First-principles data

Formula; Case; Functional; Density of states within about 0.2 eV of the Fermi level [states/eV per atom]; Mean Fermi velocity [10⁵ m/s]; Energy relative to the unstrained cell [meV/atom]; Shear stress [GPa]
1T-niobium diselenide; +3.6% shear strain between [11-20] and [0001]; GFN1-xTB (tight binding); 1.212; 2.020; 2.877; 1.471